DFT results

Task: estimate the PBE0-D3(BJ) result for the gas-phase reaction PH3 → PH2 + H.
Answer: r(P-H), leaving ligand, reactant geometry 1.419 Å, summed Wiberg-Mayer bond order to the departing ligand 1.00, relaxed force constant of the breaking bond 334 N/m, sum of Bader atomic charges over the leaving ligand in the reactant -0.50 e and electronic dissociation energy to unrelaxed fragments 353 kJ/mol